RbKBrI (P4/mmm) by LDA → θD from the mean sound velocity 146.1 K
Sn₅Se₂I₆ (C2/m) by rev-vdW-DF2 → electron effective mass m* 0.45 m0